SrIn2I8 (C2/m) by optB86b-vdW => density 4.50 g/cm³, energy above competing phases 33 meV/atom
Na8Ca2Zr26N39 (P1), H in an interstitial position (H_i) by r2SCAN => volume that one added H atom takes up -1.6 Å³, change of the cell's net moment with one H atom added 0.00 μB